Simulation summary

Formula & Symmetry & System & Method & Remark & Highest zone-center phonon frequency [cm-1] \\
\hline
BaIn$_2$ & Imma & biaxially strained by +1.5% in the (001) plane & MACE-MPA-0 (machine-learned potential) & without LO-TO splitting & 126 \\